First-principles data

## thermal Ir ALD on Ir(211) using CpIr(CO)2 followed by CH₃OH, doses: 10 Pa for 2 s then 100 Pa for 10 s, with 5 s purges
a mean-field microkinetic model on optB88-vdW//rev-vdW-DF2 (worse than guessing on published processes) results
remark: this model missed its lab check; every site acts as a step edge in the model; the precursor already loosens a ligand as it lands; the model has no sink for the precursor's carbon, so any that stays limits growth; no growth of Ir, with solid C favoured; that may be false, as this functional puts deposition too far uphill; not yet steady
net Ir deposition per ALD cycle at 100 °C: 0.0052 atoms/nm²
net Ir deposition per ALD cycle at 400 °C: 0.016 atoms/nm²

## dissociation of Ti(cyclo[CCHCHCHCH])* into Ti* and cyclo[CCHCHCHCH]* on the Al-terminated Al₃Ti(110) surface
rev-vdW-DF2 results
Ti-C separation at the saddle point for the dissociating bond: 3.55 Å
modulus of the imaginary harmonic frequency of the transition structure on a rigid slab: 16 cm^-1
q_Bader(ads) at the TS: -0.95 e
zero-point energy correction to the forward activation energy: -0.05 eV

## amorphous WO₃ surface bearing 4.1 OH groups per square nanometer, a model of the native oxide on W metal, reaction [C2H3O2]* + Hf(NMe2)4 → NMe2* + [C2H3O2]Hf(NMe2)3 (Hf(NMe2)4 = tetrakis(dimethylamido)hafnium) at a full inhibitor layer of acetic acid (bound by AcOH + OH* → C2H3O2* + H2O; 3.4 per nm²), in-plane cell area 1.46 nm², pressure of the gas 10 Pa
transition-state theory on r2SCAN+rVV10 results
remark: not checked against measurements; from a constrained structure, not a true saddle; may be too low, as electrons probably enter the slab's coarsely sampled conduction band; one patch of a glass that a learned potential made; with estimated vibrations
log10 of the net rate per site in s⁻¹ at 150 °C, for this reaction in the absence of competing ones: -10.1
log10 of the net rate per site in s⁻¹ at 250 °C, for this reaction in the absence of competing ones: -9.2
log10 of the net rate per site in s⁻¹ at 350 °C, for this reaction in the absence of competing ones: -8.6

## bare wurtzite ZnO(10-10), ordered monolayer of the thiol C4H10S (R-SH → RS* + H*, R = butyl, H* on a surface anion), 4.47 molecules per nm², 3 per cell
optB88-vdW on rev-vdW-DF2 geometries results
remark: not checked against measurements
reaction energy per molecule relative to the uncoated surface and gas-phase molecules (negative = favorable): -2.20 eV

## a-InGaZnO (In:Ga:Zn = 4:1:1), O atom (bonded to 3 In and 1 Ga at 1.90 to 2.31 Å), defect-free quenched configuration #4
DFT-r2SCAN results
remark: such values missed their lab check; a learned potential made the glass
electric quadrupole coupling constant C_Q of the O-17 nucleus: 2.29 MHz
asymmetry ηQ of the quadrupole coupling tensor: 0.68

## Pb₃Lu (Pm3̄m), r²SCAN geometry
LAK + Boltzmann transport with a constant mean free path results
remark: not checked against measurements
transverse orbital magnetoresistance Δρ/ρ at Bλ = 100 T nm (averaged over three axes): 2.8 %
transverse orbital magnetoresistance Δρ/ρ at Bλ = 1000 T nm (averaged over three axes): 54 %
orbital magnetoresistance with field parallel to current (average of three axes, B times mean free path = 100 T nm): 2.1 %
orbital magnetoresistance with field parallel to current (average of three axes, B times mean free path = 1000 T nm): 30 %

## RuSi (Pm3̄m), H interstitial defect, most favorable position, H surrounded by 2 Ru and 2 Si atoms, with respect to H in gaseous H₂
RPBE on rescaled r2SCAN geometries results
remark: not checked against measurements
solution energy without ZPE correction: 1.85 eV
E_sol incl. r2SCAN ZPE: 1.94 eV

## gaseous MoCp2Me, name: bis(cyclopentadienyl)(methyl)molybdenum
r2SCAN-D4//ωB97X-D3(BJ) results
remark: not checked against measurements
vertical ionization energy: 5.86 eV
electron affinity (vertical): 0.44 eV
adiabatic electron affinity Eea: 0.69 eV
vertical electron detachment energy of the anion: 0.80 eV

## thermal ALD of Mo on Mo(321) using MoOCl₄ and SiH₄, doses: 10 Pa for 2 s then 100 Pa for 10 s, with 5 s purges
a mean-field microkinetic model on optB88-vdW//rev-vdW-DF2 (worse than guessing on published processes) results
remark: this model missed its lab check; every site acts as a step edge in the model; saturation is unsure, as dense layers rebuild the surface; no growth of Mo, with solid SiO2 favoured; that may be false, as this functional puts deposition too far uphill
net Mo deposition per ALD cycle at 100 °C: -0.035 atoms/nm²
net Mo deposition per ALD cycle at 200 °C: 0.00 atoms/nm²
net Mo deposition per ALD cycle at 300 °C: 0.00 atoms/nm²
net Mo deposition per ALD cycle at 400 °C: 0.00 atoms/nm²

## alpha-Al₂O₃ (R3̄c), Sr atom occupying an Al lattice site
DD-RSH-CAM results
minimum Sr–O interatomic distance in charge state +1: 2.16 Å
Δr(Sr) from the lattice site, q = +1: 0.50 Å
minimum Sr–O interatomic distance in charge state 0: 2.15 Å
Δr(Sr) from the lattice site, q = 0: 0.50 Å
minimum Sr–O interatomic distance in charge state -1: 2.14 Å
Δr(Sr) from the lattice site, q = -1: 0.47 Å

## CHNH adsorbed on the Rh (111) facet
r2SCAN+rVV10//rev-vdW-DF2 results
remark: the same calculation in rev-vdW-DF2 missed its lab check; the slab's lower magnetic state isn't used
formation energy w.r.t. CH₄(g) + NH₃(g) + H₂(g): 1.01 eV

## H/Si(110) surface, H-covered everywhere but the reaction site, reaction GeH3* → GeH* + H2(g) (elimination from an adsorbed fragment; the group's H leaves with one of its own H atoms) at two bonded surface atoms (Ge-GeH3 and Ge-H), lateral cell area of 1.25 nm²
r2SCAN+rVV10 results
remark: the saddle covers only part of the step; the surface rearranged as it relaxed
transition-state interatomic distance of the H–H bond made in the reaction: 1.18 Å
R(Ge-H) in the transition-state geometry, shorter of the two bonds broken: 1.65 Å
TS bond length of the longer of the two Ge–H bonds that are cleaved: 1.75 Å
lower-bound estimate of the transition structure's imaginary frequency: 935 cm^-1

## non-crystalline HfO₂ with 6.7 surface OH groups per square nanometer, reaction O-H* + Hf(NMe2)4 → O-Hf(NMe2)3* + HNMe2 (Hf(NMe2)4 = tetrakis(dimethylamido)hafnium) at a full inhibitor layer of benzenethiol (bound by PhSH + OH* → C6H5S* + H2O; 4.2 per nm²), less one molecule per cell,, in-plane cell area 1.19 nm², pressure of the gas 10 Pa
transition-state theory on ωB97M-V//r2SCAN+rVV10 results
remark: not checked against measurements; a surface atom is drawn up, over an unknown barrier; from a constrained structure, not a true saddle; one patch of a glass that a learned potential made; the separated products may be too high; with estimated vibrations
log10 of the net rate per site in s⁻¹ at 150 °C, for this reaction in the absence of competing ones: -13.1
log10 of the net rate per site in s⁻¹ at 250 °C, for this reaction in the absence of competing ones: -11.6
log10 of the net rate per site in s⁻¹ at 350 °C, for this reaction in the absence of competing ones: -10.6

## clean (0001) facet of Co, reaction Ru(tmm)(CO)3 → Ru(tmm)(CO)2* + CO* (Ru(tmm)(CO)3 = tricarbonyl(trimethylenemethane)ruthenium) at a full inhibitor layer of acetylacetone (enol) (bound by Hacac → C5H7O2* + ½ H2; 2.7 per nm²), in-plane cell area 1.47 nm², pressure of the gas 10 Pa
transition-state theory on optB88-vdW//r2SCAN+rVV10 results
remark: not checked against measurements; from a constrained structure, not a true saddle; the inhibitors move aside, over an unknown barrier; with estimated vibrations
Arrhenius activation energy for reaction from the adsorbed state (250 °C): 1.34 eV
log10 of the surface reaction rate constant relative to the adsorbed state, k in s⁻¹, T = 250 °C: -0.4
log10(k_rev/s⁻¹) at 250 °C: 3.6
base-10 logarithm of the per-site forward rate in s⁻¹ at 250 °C, assuming no reverse reaction: -8.8

## an isolated pair of neutral Y and Mo atoms, lowest electronic state found, head-on collision, by centre-of-mass energy
scalar-relativistic r2SCAN results
remark: not checked against measurements
r_min at 1000 eV: 0.656 Å
r_min at 3000 eV: 0.468 Å

## neutral K atom interacting with a neutral Tl atom in vacuum, classical trajectories on the repulsive branch of the lowest potential curve found, at the stated c.m. energy
scalar-relativistic MP2 results
remark: not checked against measurements
momentum-transfer cross section at 100 eV: 4.85 Å²
momentum-transfer cross section at 300 eV: 2.92 Å²
momentum-transfer cross section at 1000 eV: 1.57 Å²
momentum-transfer cross section at 3000 eV: 0.814 Å²

## gaseous W(NtBu)2(NMe2)2, name: bis(tert-butylimido)bis(dimethylamido)tungsten (BTBMW)
B2GP-PLYP-D3(BJ)//ωB97X-D3(BJ) results
remark: not checked against measurements; spin-contaminated
vertical ionization energy: 7.13 eV

## solid W(dmamp)2(NtBu)2, molecular crystal, space group P1̄, Z = 2 in the primitive cell
PBE0-D4//rev-vdW-DF2 results
remark: the same calculation in rev-vdW-DF2 missed its lab check on differences between like compounds
electronic energy change on sublimation (no vibrational terms): 107.4 kJ mol⁻¹
enthalpy of sublimation at 298 K: 103.7 kJ mol⁻¹
D4 dispersion contribution to the static sublimation energy: 128.7 kJ mol⁻¹

## H-terminated Si(100)-(2×1), one H per surface dimer atom, inhibitor layer of butylphosphonic acid (bound by BuPO3H2 + H* → PC4H10O3* + H2), slab cell with a surface area of 1.18 nm²
rev-vdW-DF2//r2SCAN+rVV10 results
remark: r2SCAN+rVV10 missed its lab check on layers' densities and losses; this layer may not form
incremental reaction energy per molecule from 0 to 0.8 molecules per nm²: -1.15 eV
incremental reaction energy per molecule from 0.8 to 1.7 molecules per nm²: -1.60 eV
incremental reaction energy per molecule from 1.7 to 2.5 molecules per nm²: -1.66 eV
incremental reaction energy per molecule from 2.5 to 3.4 molecules per nm²: -1.48 eV
incremental reaction energy per molecule from 3.4 to 4.2 molecules per nm²: -1.73 eV
incremental reaction energy per molecule from 4.2 to 5.1 molecules per nm²: -0.93 eV

## amorphous InGaZnO4 of low density (5.24 g/cm³), O atom (bonded to 1 In, 1 Ga and 1 Zn; 3.47 Å from the defect) at interstitial H (charge -1; as H on metal; nearest metals Ga at 1.6 Å, Zn at 3.1 Å, Zn at 3.2 Å, Ga at 3.2 Å and Zn at 3.3 Å)
LAK on r2SCAN geometries results
remark: such values missed their lab check; a learned potential made the glass; usually not the lowest form at this charge
electric quadrupole coupling constant C_Q of the O-17 nucleus: 5.01 MHz

## reaction Co(tmeda)* → Co* + tmeda* on Al/Co-terminated CoAl(110), tmeda: tetramethylethylenediamine
harmonic transition-state theory on optB88-vdW//rev-vdW-DF2 results
remark: the same calculation in rev-vdW-DF2 missed its lab check on barriers; the program warned about an electronic state; no saddle was found on the path
base-10 logarithm of the forward reaction rate constant in s⁻¹ at 200 °C: -1.7
base-10 logarithm of the forward reaction rate constant in s⁻¹ at 300 °C: 1.1
base-10 logarithm of the forward reaction rate constant in s⁻¹ at 400 °C: 3.0
300 °C reverse rate constant per site at unit coverages, log10(k/s⁻¹): 8.5

## α-cristobalite SiO2(101) with 4.9 single silanols per nm², band of the Zr-O stretch of O bonded to Hf and Zr (mixed with the skeletal bend at Hf bonded to five O; skeletal bend at Zr bonded to three Cl and two O; one mode per cell) at the reacting site after the step Hf-O-H* + ZrCl4 → Hf-O-ZrCl3* + HCl (earlier: HfCl4 binds at O-H and loses Cl as HCl, then H2O replaces the grafted group's Cl with OH, releasing HCl (three times)), 1.6 nm² cell
DFT-PBEsol results
remark: such values missed their lab check in r2SCAN+rVV10; the product may have lower forms; less sure, as it couples to atoms that were held
vibrational frequency in the harmonic approximation: 614 cm^-1

## gas-phase dissociation TiCl2(OEt) → TiCl2 + OEt
CCSD(T)//ωB97X-D3(BJ) results
remark: not checked against measurements; a structure keeps a stray imaginary mode
bond dissociation energy (BDE) at 0 K: 4.80 eV

## gaseous Ni(iPrCp)2
PBE0-D3(BJ) results
d_min(Ni-C), central atom to ligand: 2.171 Å
longest Ni-C bond length, centre to ligand: 2.187 Å
intrinsic atomic orbital (IAO) charge of the central Ni atom: 1.16 e
q_Bader(Ni), central atom: 0.84 e